bare, unpassivated amorphous InGaZnO₄, surface Zn atom (bonded to 3 O; 1.2 Å below the adsorbate-free surface's top heavy atom) beside intact adsorbed SiMe3(NHSiMe3), coverage 0.86 per nm² | HSE06 ΔSCF on r²SCAN+rVV10 geometries (remark: its lab check passed, but had no case like this; one small patch, and a learned potential made the glass; its calibration, in a metal, may not carry over; a bond of the surface opens) | Zn 2p3/2 BE (vs. E_vac of the adsorbate-free surface, one-point calibration to experiment): 1027.55 eV
anatase-phase TiO₂ with 1 Sr substituted for Ti and 1 O atom removed in a cell of 12 formula units, lowest arrangement found, stress-free, space group P1, the ideal anatase cell's axes a ≤ b | PBEsol on r²SCAN+rVV10 geometries (remark: this method missed its lab check; the anatase cell is partly reconstructed) | clamped-ion permittivity ε∞,a: 5.89 | electronic dielectric constant ε∞ along b: 6.21 | ε∞ along c: 5.61
amorphous SiO₂ with 4.1 OH/nm², reaction O-H* + Ru(EtCp)2 → O-Ru(EtCp)* + EtCpH (Ru(EtCp)2 = bis(ethylcyclopentadienyl)ruthenium) at a full inhibitor layer of 1,3-dimethylimidazol-2-ylidene (bound by IMe + H* → C5H9N2*; 0.7 per nm²), 1.45 nm² cell, gas at 10 Pa | transition-state theory on rev-vdW-DF2//r²SCAN+rVV10 (remark: not checked against measurements; one patch of a glass that a learned potential made; the slab has a lower form; with estimated vibrations) | Arrhenius activation energy for reaction from the adsorbed state (250 °C): 2.01 eV | log10 k_fwd (k_fwd in s⁻¹, adsorbed reactant) at 250 °C: -8.3 | decadic logarithm of the reverse reaction rate constant, k in s⁻¹, at 250 °C: 4.4 | Arrhenius activation energy for desorption of the gaseous product at 250 °C: 1.65 eV | log10 of the desorption rate constant of the gaseous product in s⁻¹ at 250 °C: 1.8 | base-10 logarithm of the per-site forward rate in s⁻¹ at 250 °C, assuming no reverse reaction: -13.9
HNMe2 adsorbed on bare monoclinic HfO2(001), coverage 0.95 per nm², intact | rev-vdW-DF2//r²SCAN+rVV10 (remark: the surface is metastable, as it has a lower form) | adsorption energy, defined as E(adsorbate/surface) − E(surface) − E(free adsorbate): -1.53 eV
elementary step Ir(C₂H₅)Cl₂* + H* → IrCl₂* + C₂H₆* on Ir(111) | harmonic transition-state theory on RPBE//rev-vdW-DF2 | 200 °C forward rate constant per site at unit coverages, log10(k/s⁻¹): 6.9 | 300 °C forward rate constant per site at unit coverages, log10(k/s⁻¹): 7.9 | 400 °C forward rate constant per site at unit coverages, log10(k/s⁻¹): 8.7
Ru (space group P63/mmc), Si on Ru's site | PBEsol on r²SCAN geometries (remark: not checked against measurements) | heat of solution of Si from bulk silicon: -0.65 eV
wurtzite GaN (space group P6₃mc), silicon-on-gallium substitution adjacent to a gallium-site vacancy (Si_Ga–V_Ga), charge -1, spin 1/2, about C1 symmetry, nucleus: Si with 4 N at 1.69 to 1.81 Å, part of the defect, 5.15 Å from the atom with the most spin | DD-PBE0 on HSE06 geometries | ∫(ρ↑ − ρ↓) dV over the atom's Voronoi cell: 0.000 electrons
(001)-(2×1) surface of Si, clean away from the reaction site, reaction Si2H5* → SiH2* + SiH3* (decomposition of an adsorbed fragment; the group's SiH3 moves to a surface Si atom that is three or more bonds from its site, and its Si atom bonds to a surface Si atom that is two bonds from its site) at the two atoms of one dimer (Si-Si2H5 and Si-H), 2.36 nm² cell | transition-state theory on RPBE//r²SCAN+rVV10 (remark: r2SCAN+rVV10 missed its lab check on barriers; a state with two lone dangling bonds may have a lower, spin-polarized form; other bonds change too) | log10 of the rate constant in s⁻¹ at 400 °C: 0.2 | log10 of the rate constant in s⁻¹ at 600 °C: 3.0 | log10 of the rate constant in s⁻¹ at 800 °C: 4.7 | log10 of the rate constant in s⁻¹ at 1000 °C: 6.0